Calculated properties

Formula	Symmetry	Case	Method	Result
Ta4VW	C2/m, No. 12	-	PET-OMAD-S (machine-learned potential)	atomic volume 17 Å^3/atom
CsK2I3	P-3m1, No. 164	-	PBEsol	calculated lowest direct band-gap energy E_dir 3.821 eV
Hf2V3Rh	R-3m, No. 166	+0.5% equibiaxial strain in (0001)	PET-OMAD-S (machine-learned potential)	atomic volume 16 Å^3/atom
Sb3GaPAs3	Cm, No. 8	-	PBEsol	atomic volume 26 Å^3/atom
BiPTe2S4	P1, No. 1	-	HSE06	calculated lowest direct band-gap energy E_dir 1.804 eV
Pb3P2Se6	P-3, No. 147	uniaxial [1-100] strain of -2%	HSE06	calculated lowest direct band-gap energy E_dir 1.894 eV; energy relative to the unstrained structure 0.974 meV/atom; uniaxial stress σ (positive in tension) -0.509 GPa
Y4P3Bi	Cmmm	-	HSE06	calculated bandgap energy 0.0 eV
Nb2TiN3	Immm, No. 71	-3% equibiaxial strain in (100)	PET-OMat-S (machine-learned potential)	atomic volume 10 Å^3/atom